Simulation summary

- clean Cu(111), reaction HfCp(OMe)3 → Hf(OMe)3* + C5H5* (HfCp(OMe)3 = (cyclopentadienyl)trimethoxohafnium) at a full inhibitor layer of butanethiol (bound by BuSH → C4H9S* + ½ H2; 6.1 per nm²), 1.48 nm² supercell, gas pressure 10 Pa: transition-state theory on optB88-vdW//r2SCAN+rVV10 (remark: not checked against measurements; a structure isn't fully relaxed; a surface atom is drawn up, over an unknown barrier; from a constrained structure, not a true saddle; its electronic state is in doubt; the final products' energy is unknown; with estimated vibrations) log10 of the net rate per site in s⁻¹ at 150 °C, for this reaction in the absence of competing ones -43.8, log10 of the net rate per site in s⁻¹ at 250 °C, for this reaction in the absence of competing ones -36.1, log10 of the net rate per site in s⁻¹ at 350 °C, for this reaction in the absence of competing ones -30.9
- amorphous HfO2 with 6.7 OH per nm², (cyclopentadienyl)tris(dimethylamido)hafnium adsorbed on a full inhibitor layer of 1-hexyne (bound by BuCCH + OH* → C6H9* + H2O; 5.0 per nm²), 1.19 nm² cell, gas at 10 Pa: transition-state theory on rev-vdW-DF2//r2SCAN+rVV10 (remark: not checked against measurements; one patch of a glass that a learned potential made; with estimated vibrations) base-10 logarithm of the equilibrium fractional coverage of the intact adsorbate at 250 °C, without reactions -8.9
- α-cristobalite SiO2(101) with 4.9 NH2 per nm², reaction N-H* + HfCp(NMe2)3 → N-Hf(NMe2)3* + CpH (HfCp(NMe2)3 = (cyclopentadienyl)tris(dimethylamido)hafnium), 1.63 nm² cell, gas at 10 Pa: transition-state theory on optB88-vdW//r2SCAN+rVV10 (remark: r2SCAN+rVV10 missed its lab check on sticking probabilities; a higher saddle may lie on the way; a lower path may exist; the slab has a lower form; the surface is metastable, as it has a lower form; with estimated vibrations) common logarithm of the forward reaction rate coefficient (per second, from the adsorbed state) at 250 °C -3.8
- clean Ru(0001), reaction Hf(MeCp)2Me2 → Hf(MeCp)2Me* + Me* (Hf(MeCp)2Me2 = dimethylbis(methylcyclopentadienyl)hafnium), simulation cell cross-section 1.57 nm²: RPBE//r2SCAN+rVV10 (remark: r2SCAN+rVV10 missed its lab check on barriers; a higher saddle may lie on the way; a lower path may exist; the adsorbed molecule has a nearly broken bond) ΔE‡ (from the adsorbed state) 0.26 eV